Computed values

r2SCAN meta-GGA gives MgGeF₆ (magnesium hexafluorogermanate) (P312) a formation energy relative to the convex hull of 23 meV/atom, an energy of cohesion of 4.47 eV per atom and a density ρ of 3.97 g/cm3.
r2SCAN+rVV10 predicts that K2TcBrCl5 (I4mm) has a CBM effective mass of 2.10 m_e.